First-principles data

alpha-Al2O3 (R-3c), Si on Al's site next to Si on Al's site, charge -1, spin 1/2, about C3 symmetry by HSE06 (remark: this charge is never the stable one) → integrated spin density summed over all Al sites 0.06 electrons, integrated spin density summed over all O sites 0.43 electrons, integrated spin density summed over all Si sites 0.51 electrons
wurtzite AlN (#186), titanium-oxygen pair (Ti_{Al}–O_{N}), charge +1, spin 1/2, about Cs symmetry by PBEsol on HSE06 geometries → integrated spin density summed over all Al sites 0.08 electrons, integrated spin density summed over all N sites 0.07 electrons, integrated spin density summed over all O sites 0.04 electrons, integrated spin density summed over all Ti sites 0.82 electrons
wurtzite GaN (P63mc), Al on Ga's site next to B on Ga's site, charge +1, spin 1/2, about Cs symmetry by HSE06 → integrated spin density summed over all Al sites 0.00 electrons, integrated spin density summed over all B sites 0.00 electrons, integrated spin density summed over all Ga sites -0.01 electrons, integrated spin density summed over all N sites 1.01 electrons